surface reaction c-C6(ads) → chain-C6(ads) on Ru(0001), chain-C6: a chain of bare carbon atoms, ring-C6: a ring of bare carbon atoms; rev-vdW-DF2 (remark: this method missed its lab check); transition-state energy relative to the adsorbed reactant 0.80 eV
reaction Ir(C2H4)(Cp)* → Ir(C2H4)* + (Cp)* on Ir(111); RPBE//rev-vdW-DF2 (remark: the barrier may be far too high, as the path may not begin at the reactant's lowest pose; DFT didn't follow the whole path); transition-state energy relative to the adsorbed reactant 0.65 eV